Q: What does HSE06 give for Fe replacing In in silver indium telluride AgInTe2 (I-42d) (on 1 of 10 sublattice sites)?
A: The net spin magnetization integrated over the cell is 5 μ_B and the maximum site-projected spin moment is 3.850 μ_B.

Task: estimate the HISS result for a free-standing 2D crystal of Mg2Al2Se3Te2 (P-3m1) (N = 2 layers).
Answer: E_vac − E_VBM 5.9 eV

Q: What does HSE06 give for Se replacing S in Ag4TeO4S (P213) (on 1 of 4 sublattice sites)?
A: The computed largest eigenvalue gap in the neighborhood of the Fermi level is 1.507 eV and the computed occupied-unoccupied gap is 1.507 eV.

Task: estimate the HSE06 result for Ge replacing As (site 3 of 4) in In3Al3N2As4 (P3m1) (on 1 of 12 sublattice sites) (remark: doubtful: it includes the strain energy of another functional's geometry).
Answer: substitutional energy 2.2 eV

Task: estimate the MACE-MPA-0 (machine-learned potential) result for InGaAl3Sb5 (R3m).
Answer: V/N 31 Å³/atom

Task: estimate the r2SCAN result for the copper palladium oxide CuPd4O8 (R3m).
Answer: V/N 12 Å³/atom

Task: estimate the HISS result for the (101) surface of Nb5W4Mo (P4/mmm) (9.4 Å film).
Answer: electronic DOS in a window of about ±0.2 eV centered on the Fermi energy 0.642 states/eV per atom

Task: estimate the HSE06 result for P replacing O (site 1 of 3) in strontium zinc oxide Sr2ZnO3 (Pnma) (on 1 of 24 sublattice sites).
Answer: computed largest eigenvalue gap in the neighborhood of the Fermi level 1.854 eV, computed occupied-unoccupied gap 1.274 eV, net spin magnetization integrated over the cell 1 μ_B and maximum site-projected spin moment 0.398 μ_B

Task: estimate the HISS+SOC result for the (10-10) Sc2GeS surface (R-3m) (6.4 Å thick film).
Answer: electronic DOS in a window of about ±0.2 eV centered on the Fermi energy 0.381 states/eV per atom

Task: estimate the r2SCAN+SOC result for VWRh4 (P2/m) (remark: doubtful: it includes the strain energy of another functional's geometry).
Answer: ΔE_mix vs. I4/mmm WRh2 and I4/mmm VRh2 -0.205 meV atom⁻¹

Q: What does HSE06 give for Sn substituting for Ti in C54 TiSi2 (Fddd) (1 in 12)?
A: The electronic DOS in a window of about ±0.4 eV centered on the Fermi energy is 0.287 states/eV per atom.

Q: What does PBEsol give for Zr replacing Ga (site 1 of 3) in gallium telluride Ga7Te10 (R32) (on 1 of 14 sublattice sites)?
A: The computed largest eigenvalue gap in the neighborhood of the Fermi level is 0.482 eV and the computed occupied-unoccupied gap is 0.000 eV.

Q: What does MACE-MPA-0 (machine-learned potential) give for a neutral vacant Au site (8-fold site) in Sr-Au-Ga-Bi compound Sr2Au3Ga4Bi (P-4m2) (30-atom supercell, referenced to the pure elements)?
A: The defect formation enthalpy ΔHf is 0.7 eV.

Task: estimate the PBEsol result for the (100) facet of Fe-Ni-Al compound FeNi4Al (C2/m) (7.6 Å thick film).
Answer: average nearest-neighbor distance 2.414 Å, separation of the film's two opposite outermost atomic planes 6.181 Å and minimum distance between any two atoms 2.383 Å

Q: What does LDA give for neutral antisite Te on the Sn sublattice in tin telluride SnTe2 (P-3m1) (Te-rich limit, 27-atom supercell) (remark: doubtful: the cell, or its vacuum, may be too small for this result)?
A: The defect formation enthalpy ΔHf is 0.1 eV.

Q: What does LDA give for a (10-10) surface slab of scandium cobalt germanide ScCoGe (~11 Å thick, indexed on the ordered crystal's axes, outermost Sc replaced by Y)?
A: The electron work function is 3.0 eV.